Q: What does HSE12 give for BaCu2Al (R-3m, #166)?
A: The D(E) averaged from about 0.2 eV below to about 0.2 eV above EF is 0.408 states/eV per atom and the Fermi velocity averaged over the Fermi surface is 7.144 10⁵ m/s.

Task: estimate the MVS result for TiNi2CuAl2 (Amm2, #38).
Answer: D(E) averaged from about 0.2 eV below to about 0.2 eV above EF 0.675 states/eV per atom

Q: What does HSE give for the (11-20) surface of Ca2LaN2 (R-3m) (3.7 Å film)?
A: The D(E) averaged from about 0.2 eV below to about 0.2 eV above EF is 0.192 states/eV per atom.

Task: estimate the r2SCAN+D3(BJ) result for a (101) slab of HfTaAg (P4/nmm, #129) (film thickness 12.8 Å).
Answer: D(E) averaged from about 0.2 eV below to about 0.2 eV above EF 0.916 states/eV per atom

Q: What does HSE give for V3Cr4 (R3m, #160)?
A: The D(E) averaged from about 0.2 eV below to about 0.2 eV above EF is 0.512 states/eV per atom.

Q: What does OFR2 give for ordered Mg0.5Zn0.5Sc (P4/mmm, #123)?
A: The D(E) averaged from about 0.2 eV below to about 0.2 eV above EF is 0.969 states/eV per atom.

Q: What does PBEsol+D3(BJ) give for a (10-10) slab of copper germanide (P6_3/mmc, #194) (film thickness 13.6 Å)?
A: The D(E) averaged from about 0.2 eV below to about 0.2 eV above EF is 0.339 states/eV per atom.

Q: What does r2SCAN+D3(BJ) give for an atomically thin sheet of TaWS3Se (Cm, #8) (3-layer)?
A: The D(E) averaged from about 0.2 eV below to about 0.2 eV above EF is 0.439 states/eV per atom.